DFT results

formula; symmetry; case; theory; remark; result
amorphous InGaZnO₄; -; "Ga atom (bonded to 4 O; 3.30 Å from the defect) at an O vacancy holding two H (charge +2; as one H on metal and a hydroxyl; the missing O was bonded to 1 In, 1 Ga and 1 Zn; nearest metals Zn at 1.9 Å, Ga at 2.0 Å, In at 2.5 Å, Ga at 2.7 Å and Ga at 3.1 Å)"; LAK on r2SCAN geometries; "such values missed their lab check; a learned potential made the glass"; ⁷¹Ga QCC (C_Q) 13.8 MHz
O vacancy in a stack of orthorhombic Hf0.5Zr0.5O2 between W(001) electrodes; -; in orthorhombic Hf₀.₅Zr₀.₅O₂, 4.0 Å from the outermost electrode plane at interface 2, site coordinated by 1 Hf and 2 Zr, 7.5×10¹³ cm⁻²; r2SCAN; "one site in one model; only its sign was checked against measurements"; electron Schottky barrier shift (positive if the effective work function rises) -0.04 eV
Al(CH3CH(CH2)CH3)3 adsorbed on Al-terminated γ-TiAl(110); -; -; r2SCAN+rVV10//rev-vdW-DF2; "the same calculation in rev-vdW-DF2 missed its lab check; some starts fell apart, so it may be short-lived; the slab's lower magnetic state isn't used"; "energy of adsorption (negative = exothermic) -1.29 eV; energy of formation from Al(s), CH₄(g) and H₂(g) 7.48 eV"
Co-for-Si substitution at the (110) twin interface in MnP-type NiSi; -; 1 solute atom per 0.68 nm²; RPBE; "not checked against measurements; the fracture surfaces are metastable"; change in Griffith work of interfacial separation per solute atom (Rice-Wang, negative if embrittling), solute kept at the site where cleavage finds it 0.34 eV
a-In-Ga-Zn-O (In:Ga:Zn = 2:3:1) containing an O_i defect; -; at a site where it rests at charge 0 as a peroxide ion, with O bonded to Ga at 1.93 Å, In at 2.18 Å, In at 2.41 Å, and O bonded to Ga at 2.04 Å, Ga at 2.25 Å; HSE06 (relaxed in HSE06); "a learned potential made the glass; not checked against measurements, and a related check on crystals missed; the RPA puts such levels lower in energy; one site in one model"; transition level ε(0/2−) measured down from the CBM 1.24 eV
alpha-Al₂O₃; R3̄c; Mo in an interstitial position; r2SCAN with HSE06 band edges; "a lower state may be missing; a further charge may be stable; a charge may not be stable"; lower end of the stable charge-state range -4 e
D019 MoIr₃; -; -; PBEsol; not checked against measurements; "ρ₀λ product along a (constant mean free path approximation) 9.48 ×10⁻¹⁶ Ω m²; resistivity–mean free path product for transport along c, constant-λ approximation 8.40 ×10⁻¹⁶ Ω m²; directionally averaged resistivity–mean free path product, constant-λ approximation 9.09 ×10⁻¹⁶ Ω m²"
first transition state in the aqueous oxidation of the Si-As bond of Si(OH)3-AsH2 (a cluster model of arsenic-doped silicon) by peracetic acid; -; "3 further explicit waters, etchant at 1 mol/L, multistep oxidation; at this point: As-O forms and O-O breaks"; B3LYP-D4/C-PCM; -; "Si–As distance to the leaving group 2.376 Å; imaginary-mode frequency ν_i (magnitude) 502 cm^-1"
rutile cell of 8 TiO₂ formula units in which 1 Y and 1 V occupy Ti sites; -; Cm symmetry, lowest in energy of the configurations tested, zero-stress cell, axes as in ideal rutile (a ≤ b), single domain at constant strain and 0 K; PBEsol; "the same calculation in r2SCAN+rVV10 missed its lab check; functionals give different forms of the rutile cell; the cell is polar, so this may be a frozen ferroelectric's response; undoped rutile TiO2 comes out much too soft"; "mean static relative permittivity 64.0; static ε_r (E ∥ a) 55.4; static dielectric constant along b 55.4; static ε_r along c 81.0"
diamond (C); -; Ru substitutional, overall spin moment 0 μB when the defect charge is 0, 1 μB when it is -1; DD-r2SCAN + one-dimensional multiphonon theory with HSE06 coupling; "from an extrapolated curve; such values missed their lab check badly, and real capture can be far faster"; direct non-radiative multiphonon capture cross-section for electrons at 300 K, defect initially in charge state 0 2.1e-15 cm²
carbon incorporated interstitially at the boundary between (131) twins in the C54 phase of TiSi₂; -; 1.37 solutes/nm², a < b < c setting; PBEsol; not checked against measurements; E_seg (best site, relative to the matching site in bulk TiSi₂, negative if bound) -1.21 eV
amorphous HfO2 with 6.7 OH per nm²; -; reaction O-H* + Ru(PhEt)(Et-chd) → O-Ru(PhEt)(Et-chd·H)* (Ru(PhEt)(Et-chd) = (1-ethyl-1,4-cyclohexadiene)(ethylbenzene)ruthenium), 1.19 nm² cell, gas at 10 Pa; transition-state theory on r2SCAN+rVV10; "this method missed its lab check on sticking probabilities; a lower path may exist; a structure isn't fully relaxed; crowded by its periodic images; one patch of a glass that a learned potential made; the product can fall back, so it assumes a further step that takes 1 s"; "log10(net TOF / s⁻¹) at 150 °C, without competing reactions -6.7; log10(net TOF / s⁻¹) at 250 °C, without competing reactions -8.1; log10(net TOF / s⁻¹) at 350 °C, without competing reactions -9.4; log10(net TOF / s⁻¹) at 450 °C, without competing reactions -10.4"